barium palladium indium antimonide (Ba₂Pd₄In₃Sb) in P4̄m2 was studied in r²SCAN, where its L* value equals 84, its color coordinate a* equals -1, its color parameter b* equals 20 and its metric chroma C*_ab equals 20.

Within r2SCAN+rVV10, indium gallium sulfide (InGaS₃) in Cmc2₁ is found to have a mean In Bader volume of 15.0 Å^3, a mean Ga Bader volume of 12.8 Å^3 and a mean S Bader volume of 27.9 Å^3.

barium chromium sulfide (BaCr₁₀S₁₆) in P1̄ was studied in r2SCAN shifted to the HSE06 gap, where its refractive index at 589 nm in a direction 11° from the b axis equals 3.34, its refractive index at 589 nm nearly normal to the ab plane equals 3.45 and its index of refraction along a at a wavelength of 589 nm equals 3.63.

Within r²SCAN, Sr3PtAu in P21/c is found to have a calculated E_g (with SOC) of 0.00 eV.